With HSE06, we obtain for a Ca dopant on a Hf site complexed with a missing O atom in monoclinic hafnium oxide (space group #14) (O site type: 3 × Hf at mean 2.08 Å, spin polarization 1 μB at q = +1 and 0 μB at q = 0) (remark: one charge is never the lowest (negative U); from an extrapolated curve; such values missed their lab check) a reorganisation energy λ for q = +1, starting at the q = 0 equilibrium geometry of 1.02 eV and a mean number of phonons emitted (Huang–Rhys factor) on relaxing in charge state +1 from the charge 0 geometry of 30.